ScFeSi(100) surface [I4/mmm, #139] (5.8 Å film) was studied in PBEsol+DMFT, where its largest lasting moment of a d shell in the paramagnet equals 0.976 μB, its largest instantaneous moment of a d shell equals 1.907 μB and its mass enhancement of the quasiparticles equals 1.693.
Within PBEsol+DMFT, PdCr2Te4 [I41/amd, #141] is found to have a largest lasting moment of a d shell in the paramagnet of 3.184 μB and a largest instantaneous moment of a d shell of 3.432 μB.
Within PBEsol+DMFT, CrCo5As [P4/mmm, #123] is found to have a largest lasting moment of a d shell in the paramagnet of 0.523 μB and a largest instantaneous moment of a d shell of 2.116 μB.
Within PBEsol+DMFT, a palladium atom occupying a nickel lattice site (Pd(Ni)) (site 2 of 2) in MgNi2AsO6 [R3, #146] (1 in 8) is found to have a largest lasting moment of a d shell in the paramagnet of 1.787 μB and a largest instantaneous moment of a d shell of 1.866 μB.
Within PBEsol+DMFT, Fe9Co2Pt [P4/mmm, #123] is found to have a largest lasting moment of a d shell in the paramagnet of 2.300 μB and a largest instantaneous moment of a d shell of 2.617 μB.
Within PBEsol+DMFT, a neutral Ti-on-Cr antisite in Ti3CrN4 [R-3m] (32-atom cell) is found to have a largest lasting moment of a d shell in the paramagnet of 1.508 μB and a largest instantaneous moment of a d shell of 2.209 μB.
CrZn3Ir5 [Imm2] was studied in PBEsol+DMFT, where its largest lasting moment of a d shell in the paramagnet equals 1.338 μB, its largest instantaneous moment of a d shell equals 2.456 μB and its mass enhancement of the quasiparticles equals 1.644.
Within PBEsol+DMFT, the neutral cadmium vacancy (V(Cd)) in CdFe2O4 [I41/amd, #141] (28-atom cell) is found to have a largest lasting moment of a d shell in the paramagnet of 4.657 μB and a largest instantaneous moment of a d shell of 4.692 μB.
Ti2SiN [R-3m, #166] was studied in PBEsol+DMFT, where its largest lasting moment of a d shell in the paramagnet equals 0.133 μB, its largest instantaneous moment of a d shell equals 1.557 μB and its mass enhancement of the quasiparticles equals 1.180.
MgVO2 [I41/amd, #141] was studied in PBEsol+DMFT, where its largest lasting moment of a d shell in the paramagnet equals 2.890 μB and its largest instantaneous moment of a d shell equals 2.968 μB.
Cr3C2 [Cmcm] was studied in PBEsol+DMFT, where its largest lasting moment of a d shell in the paramagnet equals 0.225 μB, its largest instantaneous moment of a d shell equals 1.919 μB and its mass enhancement of the quasiparticles equals 1.258.
HfMo2Ga2 [P4/mbm] was studied in PBEsol+DMFT, where its largest lasting moment of a d shell in the paramagnet equals 0.097 μB, its largest instantaneous moment of a d shell equals 1.737 μB and its mass enhancement of the quasiparticles equals 1.101.
Within PBEsol+DMFT, a neutral chromium antisite on the nickel site (Cr(Ni)) in NiCr2Te4 [I41/amd, #141] (28-atom cell) is found to have a largest lasting moment of a d shell in the paramagnet of 4.236 μB and a largest instantaneous moment of a d shell of 4.337 μB.
V substituting for Al in NiAs-type AlAs [P63/mmc] (1 in 36) was studied in PBEsol+DMFT, where its largest lasting moment of a d shell in the paramagnet equals 2.260 μB and its largest instantaneous moment of a d shell equals 2.646 μB.
Mg2PbMnO6 [R3, #146] was studied in PBEsol+DMFT, where its largest lasting moment of a d shell in the paramagnet equals 2.962 μB and its largest instantaneous moment of a d shell equals 3.172 μB.
Within PBEsol+DMFT, Ni5As [C2/m] is found to have a largest lasting moment of a d shell in the paramagnet of 0.209 μB, a largest instantaneous moment of a d shell of 1.023 μB and a mass enhancement of the quasiparticles of 1.730.
NiTeS2 [R-3m, #166] was studied in PBEsol+DMFT, where its largest lasting moment of a d shell in the paramagnet equals 0.347 μB, its largest instantaneous moment of a d shell equals 1.150 μB and its mass enhancement of the quasiparticles equals 1.377.
An antimony atom occupying a cobalt lattice site (Sb(Co)) in L21 MnCo2Al (1 in 16) was studied in PBEsol+DMFT, where its largest lasting moment of a d shell in the paramagnet equals 3.274 μB and its largest instantaneous moment of a d shell equals 3.486 μB.
Within PBEsol+DMFT, MnPdS2(10-10) surface [R-3m, #166] (3.6 Å film) is found to have a largest lasting moment of a d shell in the paramagnet of 3.164 μB and a largest instantaneous moment of a d shell of 3.409 μB.
CuV2O6 [P-1, #2] was studied in PBEsol+DMFT, where its largest lasting moment of a d shell in the paramagnet equals 0.773 μB and its largest instantaneous moment of a d shell equals 1.451 μB.
CoPt3(100) surface [I4/mmm, #139] (7.6 Å film) was studied in PBEsol+DMFT, where its largest lasting moment of a d shell in the paramagnet equals 1.892 μB and its largest instantaneous moment of a d shell equals 2.004 μB.
Within PBEsol+DMFT, a neutral S vacancy (site 1 of 3) in La3VAlS7 [P63] (24-atom cell) (remark: not the ground state) is found to have a largest lasting moment of a d shell in the paramagnet of 2.835 μB and a largest instantaneous moment of a d shell of 3.010 μB.
Lu substituting for La in BaLa2RuO6 [R-3] (1 in 8) was studied in PBEsol+DMFT, where its largest lasting moment of a d shell in the paramagnet equals 1.727 μB and its largest instantaneous moment of a d shell equals 2.093 μB.
B2 NiMn was studied in PBEsol+DMFT, where its largest lasting moment of a d shell in the paramagnet equals 3.538 μB and its largest instantaneous moment of a d shell equals 3.688 μB.
Ti3Ir2RhIn3 [P-62m] was studied in PBEsol+DMFT, where its largest lasting moment of a d shell in the paramagnet equals 0.147 μB, its largest instantaneous moment of a d shell equals 1.589 μB and its mass enhancement of the quasiparticles equals 1.150.
The (100) surface of CaRhGeSi2 [I4mm] (6.2 Å film) was studied in PBEsol+DMFT, where its largest lasting moment of a d shell in the paramagnet equals 0.042 μB, its largest instantaneous moment of a d shell equals 1.126 μB and its mass enhancement of the quasiparticles equals 1.021.
Within PBEsol+DMFT, a tantalum atom occupying a molybdenum lattice site (Ta(Mo)) (site 3 of 3) in TiMo3S7Te [P3m1, #156] (1 in 9) is found to have a largest lasting moment of a d shell in the paramagnet of 0.319 μB and a largest instantaneous moment of a d shell of 1.751 μB.
TlCrVI6(11-20) surface [P312, #149] (7.1 Å film) was studied in PBEsol+DMFT, where its largest lasting moment of a d shell in the paramagnet equals 4.059 μB and its largest instantaneous moment of a d shell equals 4.143 μB.
Within PBEsol+DMFT, a neutral hafnium antisite on the niobium site (Hf(Nb)) (next to 4 C and 2 N) in Hf4Nb2C3N3 [P2/m, #10] (24-atom cell) is found to have a largest lasting moment of a d shell in the paramagnet of 0.124 μB and a largest instantaneous moment of a d shell of 1.649 μB.
Within PBEsol+DMFT, a platinum atom occupying a ruthenium lattice site (Pt(Ru)) in modified-fluorite RuO2 (1 in 8) is found to have a largest lasting moment of a d shell in the paramagnet of 0.985 μB and a largest instantaneous moment of a d shell of 1.912 μB.
A neutral Ni vacancy (next to 6 Fe and 6 Ni) in Fe3PtNi4 [R-3m] (32-atom cell) was studied in PBEsol+DMFT, where its largest lasting moment of a d shell in the paramagnet equals 2.466 μB and its largest instantaneous moment of a d shell equals 2.723 μB.
Within PBEsol+DMFT, Hf5ScMn2Ru4 [I4/mmm, #139] is found to have a largest lasting moment of a d shell in the paramagnet of 0.785 μB, a largest instantaneous moment of a d shell of 1.991 μB and a mass enhancement of the quasiparticles of 1.529.